## LaPdAl4Ge2 (R-3m)
r²SCAN results
ε″ (interband, 0.5 eV): 23
ε″ (interband, 0.75 eV): 28
ε″ (interband, 1 eV): 17
ε″ (interband, 1.25 eV): 16
ε″ (interband, 1.5 eV): 13
ε″ (interband, 2 eV): 26